First-principles data

| crystal | symmetry | method | lowest optical phonon at the zone centre (negative if imaginary) [cm⁻¹] |
|---|---|---|---|
| Zr2O | P-3m1 | HISS | 136.0 |
| MgLaCu2 | Fm-3m | DFT (r2SCAN) | 49.67 |